Computed values

Crystal; Symmetry; Case; Method; Result; observed
WMoS2Se2; P-6m2; +3% biaxial strain in the (0001) plane; PBE+D3(BJ); frequency of the lowest Γ-point optical mode (negative values denote imaginary frequencies) 29.34 cm⁻¹; -
R8 Ge; -; -; DFT (LDA); frequency of the lowest Γ-point optical mode (negative values denote imaginary frequencies) 64.06 cm⁻¹; -
RbInZr2O6; I-42m; at 2 GPa; DFT (PBE); frequency of the lowest Γ-point optical mode (negative values denote imaginary frequencies) -142.8 cm⁻¹; -
WMoRu6; No. 187; -; DFT (PBE); frequency of the lowest Γ-point optical mode (negative values denote imaginary frequencies) 105.3 cm⁻¹; -
HfSiO4; No. 187; ε_biax = -3% in the (0001) plane; DFT (PBEsol); "frequency of the lowest Γ-point optical mode (negative values denote imaginary frequencies) -103.1 cm⁻¹; ⟨ε∞⟩ 2.251; n∞ (orientational average) 1.500; ne − no 0.022"; unstrained HfSiO4 (phase not stated): electronic permittivity = 3.8
Pb2SnSe3; Immm; -; PET-MAD-S 1.6 (machine-learned potential); frequency of the lowest Γ-point optical mode (negative values denote imaginary frequencies) -75.38 cm⁻¹; -
Al3NPAs; No. 156; ε_biax = +1% in the (0001) plane; DFT (r2SCAN); frequency of the lowest Γ-point optical mode (negative values denote imaginary frequencies) 87.37 cm⁻¹; -
HYO2; No. 31; -; DFT (PBE); frequency of the lowest Γ-point optical mode (negative values denote imaginary frequencies) 114.1 cm⁻¹; -
AlMoN2; No. 164; -; DFT (LDA); frequency of the lowest Γ-point optical mode (negative values denote imaginary frequencies) 238.7 cm⁻¹; -
Ga2S3; No. 167; -; PET-MAD-S 1.6 (machine-learned potential); frequency of the lowest Γ-point optical mode (negative values denote imaginary frequencies) 70.46 cm⁻¹; -
γ′-TaCo3; -; -; SevenNet-0 (machine-learned potential); frequency of the lowest Γ-point optical mode (negative values denote imaginary frequencies) 107.7 cm⁻¹; -
Nb4CP3; No. 47; -; SevenNet-0 (machine-learned potential); frequency of the lowest Γ-point optical mode (negative values denote imaginary frequencies) -196.4 cm⁻¹; -
ZrGeO4; No. 115; -; rigid-ion Morse (force field); frequency of the lowest Γ-point optical mode (negative values denote imaginary frequencies) -164.7 cm⁻¹; -
hexagonal close-packed Ti; -; -; DFT (r2SCAN); frequency of the lowest Γ-point optical mode (negative values denote imaginary frequencies) 149.4 cm⁻¹; -
TiTaC2; P4/mmm; on the lattice of ZrTaC2; DFT (PBEsol); frequency of the lowest Γ-point optical mode (negative values denote imaginary frequencies) 201.5 cm⁻¹; -
BaSr2Hf3O9; No. 123; -; MACE-MPA-0+D3(BJ) (machine-learned potential); frequency of the lowest Γ-point optical mode (negative values denote imaginary frequencies) 19.57 cm⁻¹; -
orthorhombic BaF2; No. 62; -; DFT (PBE); "frequency of the lowest Γ-point optical mode (negative values denote imaginary frequencies) 35.14 cm⁻¹; ⟨ε∞⟩ 2.519; n∞ (orientational average) 1.587"; "refractive index = 1.518 (9-coordinated Ba, at 589 nm, mean over crystal directions if anisotropic); BaF2 (Fm-3m): electronic permittivity = 2.09"
CuAu-ordered Ga2PAs; -; -; DFT (PBEsol); frequency of the lowest Γ-point optical mode (negative values denote imaginary frequencies) 85.51 cm⁻¹; -
CuPt-ordered InGaP2; R3m; -3.6% biaxial strain in the (10-10) plane; DFT (PBE); frequency of the lowest Γ-point optical mode (negative values denote imaginary frequencies) 55.13 cm⁻¹; -
Al7P6As; No. 8; -; DFT (PBEsol); frequency of the lowest Γ-point optical mode (negative values denote imaginary frequencies) 84.79 cm⁻¹; -
PbHfO3; No. 221; constrained to the PbRuO3 lattice; MACE-MPA-0 (machine-learned potential); frequency of the lowest Γ-point optical mode (negative values denote imaginary frequencies) -99.48 cm⁻¹; -
NaBiSeTe; No. 160; -; PET-MAD-S 1.6 (machine-learned potential); frequency of the lowest Γ-point optical mode (negative values denote imaginary frequencies) 63.68 cm⁻¹; -
In2GaAs3; Imm2; -; DFT (PBE); frequency of the lowest Γ-point optical mode (negative values denote imaginary frequencies) 50.47 cm⁻¹; -
wurtzite MgO; P63mc; on the lattice of ZnO; DFT (PBEsol); frequency of the lowest Γ-point optical mode (negative values denote imaginary frequencies) 170.6 cm⁻¹; -
GdAgPb; No. 194; -; PET-OMat-S (machine-learned potential); frequency of the lowest Γ-point optical mode (negative values denote imaginary frequencies) -65.87 cm⁻¹; -
1T-PtSe2; P-3m1; -3% uniaxial strain along [1-100]; PBE+D3(BJ); frequency of the lowest Γ-point optical mode (negative values denote imaginary frequencies) 155.4 cm⁻¹; -
In2PAs; No. 160; -; PET-OMat-S (machine-learned potential); frequency of the lowest Γ-point optical mode (negative values denote imaginary frequencies) 37.91 cm⁻¹; -
BaCuTeF; No. 129; -; DFT (LDA); frequency of the lowest Γ-point optical mode (negative values denote imaginary frequencies) -36.92 cm⁻¹; -
LiHTa2O6; No. 146; -; DFT (PBE); frequency of the lowest Γ-point optical mode (negative values denote imaginary frequencies) -1435 cm⁻¹; -
Ba2ZrSnO6; No. 123; ε_biax = +0.5% in the (001) plane; DFT (PBEsol); frequency of the lowest Γ-point optical mode (negative values denote imaginary frequencies) 84.90 cm⁻¹; -
NbMo; No. 65; ε_biax = -2% in the (001) plane; MACE-MPA-0 (machine-learned potential); frequency of the lowest Γ-point optical mode (negative values denote imaginary frequencies) 169.5 cm⁻¹; -
rock-salt NbC; Fm-3m; -2.4% biaxial strain in the (001) plane; PET-OMat-S (machine-learned potential); frequency of the lowest Γ-point optical mode (negative values denote imaginary frequencies) 443.6 cm⁻¹; -